r2SCAN+rVV10 run on BaSnO3 with the perovskite structure, (001) film at +3% biaxial strain, space group Fmmm (remark: not checked against measurements; its symmetry isn't settled) finished: ⟨Ba–X⟩ bond length = 2.952 angstrom, min. Ba bond length = 2.901 angstrom, Ba effective coordination number = 11.9, maximum Ba displacement from the ideal position = 0.00 angstrom, ⟨Sn–X⟩ bond length = 2.085 angstrom, min. Sn bond length = 2.027 angstrom
r2SCAN+rVV10 run on BaTiO3 with the perovskite structure, (111) film at 0% biaxial strain, space group Cm (remark: not checked against measurements; functionals give different space groups) finished: ⟨Ba–X⟩ bond length = 2.829 angstrom, min. Ba bond length = 2.770 angstrom, Ba effective coordination number = 11.9, maximum Ba displacement from the ideal position = 0.10 angstrom, ⟨Ti–X⟩ bond length = 1.953 angstrom, min. Ti bond length = 1.875 angstrom
r2SCAN+rVV10 run on BaZrO3 with the perovskite structure, (111) film at +2% biaxial strain, space group R-3c (remark: not checked against measurements) finished: ⟨Ba–X⟩ bond length = 2.986 angstrom, min. Ba bond length = 2.956 angstrom, Ba effective coordination number = 11.9, maximum Ba displacement from the ideal position = 0.00 angstrom, ⟨Zr–X⟩ bond length = 2.116 angstrom, min. Zr bond length = 2.116 angstrom
r2SCAN+rVV10 run on perovskite-phase SrTiO3 with Ba occupying 3 of the Sr sites in 4 formula units, lowest arrangement found, (001) film at +1% biaxial strain, space group Pmm2 (remark: not checked against measurements; for one orientation of the dopants) finished: ⟨Ba–X⟩ bond length = 2.825 angstrom, min. Ba bond length = 2.754 angstrom, Ba effective coordination number = 11.9, maximum Ba displacement from the ideal position = 0.10 angstrom, ⟨Sr–X⟩ bond length = 2.782 angstrom, min. Sr bond length = 2.662 angstrom